Simulation summary

compound, symmetry, system, theory, remark, θD from elastic constants [K]
AgCu2In, P4/mmm, -, GGA-PBE, -, 222.4
Cd2SiMoO7, No. 8, -, GGA-PBEsol, -, 351.3
W3Mo5N8, No. 12, -, GGA-PBEsol, -, 697.9
In4PAs2Sb, No. 6, -, GGA-PBE, doubtful, 227.7
NaLiHg, P-6m2, on the lattice of NaAuHg, RPBE, -, 149.1
InGaAlP3, Cm, -, SevenNet-0 (machine-learned potential), -, 341.1
Sn5Ge2Si5, No. 25, -, PET-MAD-S 1.6 (machine-learned potential), -, 294.2
Cu3Cl2Br, No. 139, -, GFN1-xTB (tight binding), -, 273.2